Simulation summary

Calculations on the (10-11) surface of Al7C3N3 (space group P63mc) (ending in C over Al and AlC and, on the other side, ending in Al over N) with r2SCAN meta-GGA yield a surface energy averaged over both terminations of 1.87 J m⁻² and a mean tensile surface stress averaged over in-plane directions of -0.1 N/m.